Calculations on the (001) surface of orthorhombic Co₅Pt₆Ni in Immm, no. 71 (t_film = 11.3 Å) with DFT (r2SCAN) yield an average DOS within approximately ±0.2 eV of the Fermi level of 0.806 states/eV per atom, a degree of spin polarisation around EF of -54.60 % and a maximum atom-resolved spin moment of 2.243 Bohr magnetons.
With DFT (r2SCAN), we obtain for monoclinic ZrIr in P2₁/m, no. 11 an average DOS within approximately ±0.4 eV of the Fermi level of 0.398 states/eV per atom.